{"compound": "ScZr2P", "space_group": "Cmcm", "system": "Se substituting for P, 1 in 6", "method": "r2SCAN meta-GGA", "DOS near EF (about ±0.4 eV) [states/eV per atom]": 0.825}